Computed values

triclinic HfPt<sub>2</sub>Se<sub>6</sub>Te<sub>2</sub>Ti in P1, #1 was studied in HSE06+D3(BJ) (remark: doubtful: it includes the strain energy of another functional's geometry), where its energy of formation equals -0.77 eV per atom.